Simulation summary

DFT-LDA gives the Pb_Sb defect in filled skutterudite CaFe₄Sb₁₂ (1 in 24) a N(E) within ~0.4 eV of EF of 0.796 states/eV per atom, a degree of spin polarisation around EF of -31.62 %, a total spin moment ms of the cell of 4.091 μB and a max. atomic spin moment ms of 0.576 μB.

DFT (PBEsol) gives a (010)-oriented surface of Ag₂Cu₃In (space group Cm) (9.1 Å film) a N(E) within ~0.2 eV of EF of 0.393 states/eV per atom.

DFT (PBEsol) predicts that Ga4AlSb5 (space group I-4) has an atomic volume of 28.7 Å3/atom.

HISS predicts that a (100)-oriented surface of FePt₂Ni (space group I4̄m2) (5.6 Å film) (remark: doubtful) has a degree of spin polarisation around EF of -6.71 %.

optPBE-vdW predicts that the C_N defect (next to 4 Ti and 2 W) in Ti₂W₂N₃ (space group I4/mmm) (1 in 15) (remark: doubtful: it includes the strain energy of another functional's geometry) has an energy of substitution of 1.22 eV.

HSE06 hybrid DFT predicts that a (010)-oriented surface of Sr₂Ir₂CuSi₃ (space group Amm2) (6.3 Å film) has a calculated electronic band gap of 0.00 eV.

HISS predicts that ordered InP₀.₅Sb₀.₅ (space group P3̄m1) has a N(E) within ~0.4 eV of EF of 0.314 states/eV per atom.

r2SCAN meta-GGA gives the (110) surface of ZrTi2C3 (space group I4/mmm) (4.4 Å film) a surface energy σ of 1.70 J/m^2.

MACE-MPA-0 (machine-learned potential) gives HfTi3Ni2Si4 (space group Amm2) an atomic volume of 14.3 Å3/atom.

r2SCAN+D4 gives a (110)-oriented surface of MgCuP (space group F4̄3m) (10.2 Å film) an ionization energy of 3.90 eV.

HSE06 hybrid DFT predicts that ordered Cs₀.₅Rb₀.₅SrCl₃ (space group Cmmm) has a ΔEf of -2.42 eV per atom.

HSE06 hybrid DFT gives the Zr_Hf defect in HfPd₃ (space group Pm3̄m) (1 in 8) (remark: doubtful: the average over energy may be far from the value at the Fermi level itself, and can even change the other way) a N(E) within ~0.4 eV of EF of 0.322 states/eV per atom.